Computed values

Q: What does r2SCAN meta-GGA give for orthorhombic IrYbSi (space group Pnma, no. 62)?
A: The first (lowest) plasmon energy is 17.16 eV and the width of the hyperbolic region is 0.00 eV.

Q: What does r2SCAN meta-GGA give for tetragonal AuPt6Fe (space group P4/mmm, no. 123)?
A: The main component V_zz of the EFG tensor at Au is 3.87 ×10²¹ V/m², the EFG asymmetry (Au) is 0.00, the magnitude of the Au quadrupole coupling constant is 51.2 MHz and the highest ν_NQR(Au) is 25.6 MHz.

Q: What does r2SCAN+SOC give for free holes in hexagonal Al5W (space group P6322, no. 182) (remark: The undoped crystal's own electrons and holes change the coefficient by 10 μV/K or more up to 10²¹ per cm³ at 300 K, up to 10²¹ at 600 K and up to 10²¹ at 900 K, and the second set's often at heavier doping and lower temperature too. Those values, of which some even have their sign reversed, hang on the overlap, and on giving electrons and holes the same relaxation time. HSE06 gives these bands no gap)?
A: The thermoelectric power at 300 K and a carrier density of 1e+21 cm⁻³ is -2 μV/K.

Q: What does r2SCAN+SOC give for electrons in Li3BO3 (space group P21/c)?
A: The thermoelectric power at 600 K and a carrier density of 1e+21 cm⁻³ is -46 μV/K.

Task: estimate the r2SCAN shifted to the HSE06 gap result for rhombohedral VCr3Na4Se8 (space group R-3m, no. 166).
Answer: direct absorption onset at α = 10 μm⁻¹ 1.73 eV

Task: estimate the r2SCAN meta-GGA result for orthorhombic Ga4AgPtY2 (space group Amm2, no. 38).
Answer: main component V_zz of the EFG tensor at Pt 10.3 ×10²¹ V/m², EFG asymmetry (Pt) 0.47 and EFG asymmetry (Ag) 0.20

Q: What does HSE06+SOC give for tetragonal Cu2S?
A: The thermoelectric power of the undoped crystal at 900 K with density-of-states scattering is -920 μV/K.

Task: estimate the r2SCAN with HSE06 band edges result for a Sn_Sb center in trigonal SnBiSbO6 (space group P-31c, no. 163) (in the growth that favours it most).
Answer: energy of defect formation with the Fermi level at the gap centre 0.15 eV

Task: estimate the GW (G₀W₀@HSE06) result for orthorhombic Ag2GeTe2S (space group Cmc21, no. 36).
Answer: theoretical energy gap 0.99 eV

Q: What does r2SCAN with HSE06 band edges give for a Gd_Ag center in kesterite SnZnAg2S4 (site 2c at 0 0.5 0.25, in the growth that favours it most)?
A: The formation energy at the VBM for charge state +2 is 0.04 eV.

Task: estimate the r2SCAN+SOC result for hexagonal CrHf6Si2 (space group P-62m, no. 189).
Answer: Cr orbital moment for magnetization along the b axis -0.101 μB

Task: estimate the r2SCAN+rVV10 shifted to the HSE06 gap result for orthorhombic PuCuFrS3 (space group Cmcm, no. 63).
Answer: direct-transition absorption coefficient α(589 nm) 17 per μm

Task: estimate the r2SCAN meta-GGA result for monoclinic Ir2Sr2Ge2B (space group C2/m, no. 12).
Answer: main component V_zz of the EFG tensor at Ir 4.97 ×10²¹ V/m² and EFG asymmetry (Ir) 0.26

Q: What does r2SCAN+SOC give for rhombohedral Sn4Pt2Cr (space group R-3m, no. 166)?
A: The MAE is -1.6 meV per magnetic atom.

Q: What does r2SCAN+SOC give for tetragonal CuMnSrAs2 (space group I-4m2, no. 119)?
A: The magnetocrystalline anisotropy K is -0.048 MJ/m³ and the MAE is -0.031 meV per magnetic atom.

Task: estimate the r2SCAN meta-GGA result for LiSr2PtN2 (space group Pmmm).
Answer: visible light transmission (VLT) through a 10 nm film 64 %